DFT results

According to PBEsol, rhombohedral Ag1 Au1 Sn1 (space group R$\bar{3}$m, no. 166) (remark: without LO-TO splitting) has a highest phonon wavenumber at q = 0 (without LO–TO splitting) of 181 cm⁻¹.
At the PBEsol level, tetragonal Nb1 Ni2 Si2 (space group I4/mmm, no. 139) (remark: without LO-TO splitting) shows a highest phonon wavenumber at q = 0 (without LO–TO splitting) of 553 cm⁻¹.